Computed values

Formula	Space group	System	Theory	Remark	Result	measured
scandium indium gallium oxide ScInGa2O6	#146	-	PBEsol	-	static dielectric constant 16.2	-
strontium copper oxide Sr2CuO3	#71	-	BLYP	-	electronic density of states near the Fermi level (within about 0.2 eV) 0.121 states/eV per atom	-
Au3CuSn4	C2/m	(100) surface, 16.5 Å film	PW91	-	work function 4.18 eV	-
Ga2SSe	#156	-	HSE06	-	calculated lowest direct band-gap energy E_dir 2.042 eV	-
sodium silver oxide NaAgO	#216	(110)-oriented surface, 6.0 Å slab	HSEsol	-	electron affinity 3.16 eV	-
LiBiSb7InTe14	Pm	-	PBE+D3	doubtful: it includes the strain energy of another functional's geometry	E_f -0.21 eV atom⁻¹	-
calcium chloride CaCl2	#166	sulfur-on-chlorine substitution, sublattice concentration 1/32	r2SCAN+D3(BJ)	doubtful: the run may have ended in a false, metastable or unconverged electronic or spin state	substitution energy E_sub 3.62 eV	-
Mg2Si	Fm-3m	neutral Si interstitial, 24-atom cell	PBEsol	doubtful: the moment doesn't fit the electron count, so bands are partly filled on this k-mesh	total spin moment ms of the cell 1.021 Bohr magnetons; largest atomic spin magnetic moment 0.052 Bohr magnetons	-
Ge2SeSn2Te3	#8	(010)-oriented surface, 4.3 Å slab	PBE	-	specific surface energy 0.15 J/m^2	-
tetragonal scheelite BiO4V	#88	chlorine-on-oxygen substitution, dopant: Cl, 12.5%	LDA	-	total spin moment ms of the cell 1 Bohr magnetons; largest atomic spin magnetic moment 1.002 Bohr magnetons	-
Zn2SSe	P3m1	(11-20) surface, 9.6 Å film	BLYP+D3	doubtful: it includes the strain energy of another functional's geometry	specific surface energy 0.76 J/m^2	-
B4Rb4S3Se9	#1	-	LDA	doubtful	CBM effective mass 1.38 m_0	-
C49 Si2Zr	-	(001)-oriented surface, 3.7 Å slab	PBEsol	-	work function 4.18 eV	Si2Zr (Cmcm): work function 3.8 eV (298 K)
copper phosphide CuP2	#14	neutral phosphorus-on-copper antisite defect, 24 atoms/cell	RPBE	-	calculated E_LUMO − E_HOMO 0.000 eV	-
gadolinium zinc silicide GdZnSi	#187	-	PBEsol	-	magnetic moment 2.41 μB per atom	-
GeSi4	R3m	neutral Ge vacancy (site 1 of 2), 30-atom cell, Si-rich	PBE	doubtful: it includes the strain energy of another functional's geometry	defect formation enthalpy ΔHf 3.22 eV	-